First-principles data

1. Si₃C₂Ge (space group I4̄m2, no. 119): PET-MAD-S 1.6 (machine-learned potential) minimum optical phonon frequency ω_min at the Γ point (imaginary modes negative) 163.1 cm^-1
2. LiScVO₄ (space group Imma, no. 74): PBE+U magnetization M 0.00 μB per atom
3. Zr₅C₂N₃ (space group C2/m, no. 12), [100] axis strained uniaxially by +1.5%: PBEsol volume per atom 12.3 Å³/atom
4. Al₅SbAs₄ (space group R3m, no. 160): GFN1-xTB (tight binding) volume per atom 22.4 Å³/atom
5. Mn₂Sb₂Te₅ (space group P3̄m1, no. 164), [112̄0] axis strained uniaxially by +1.5%: LDA magnetization M 1.09 μB per atom
6. Sn3Si5Ge8 (space group Cm), Cm order with 54% unlike pairs: PBE energy relative to the Cm ordering with 50% unlike pairs -2.779 meV per atom
7. AlNbO₄ (space group P2₁, no. 4): PBE average electron effective mass 2.59 m_0
8. Ca2Hg3Ge (space group R-3m), +3% uniaxial strain along [11-20]: PBE volume per atom 25.5 Å³/atom